First-principles data

Within r2SCAN meta-GGA, Hf7Ge16SiO48 (P2, monoclinic) is found to have a net magnetization of 0.0 μB/atom.

Within r²SCAN+U, Cs4Fe5Ge4Si3O24 (P-1, triclinic) (remark: the magnetic order is undecided) is found to have a net magnetization of 0.0 μB/atom.

Ru4Pt2Ga7 (I4/mmm, tetragonal) was studied in r2SCAN meta-GGA, where its net magnetization equals 0.0 μB/atom.

full-Heusler Ru2HfSn was studied in r²SCANh, where its net magnetization equals 0.0 μB/atom.

Ag7Cu8GaAl16S32 (Cm, monoclinic) was studied in r²SCANh, where its net magnetization equals 0.0 μB/atom.

Within r2SCAN meta-GGA, Sc2BrF5 (P4/mmm, tetragonal) is found to have a net magnetization of 0.0 μB/atom.

niobium pentoxide (I-4, tetragonal) was studied in r2SCAN meta-GGA, where its net magnetization equals 0.0 μB/atom.

Ca3Zn2As2Se2 (R-3m, rhombohedral) was studied in r²SCAN+rVV10, where its net magnetization equals 0.0 μB/atom.